Compound; System; Theory; Mean distance to the nearest neighbour [Å]; Height between the outermost atoms [Å]; Shortest distance from Sb to its first shell of neighbours [Å]; Longest distance from Sb to its first shell of neighbours [Å]
Bi5SbS9; sheet, +1% biaxial strain in its plane; PBE; 2.752; 6.551; 2.585; 2.585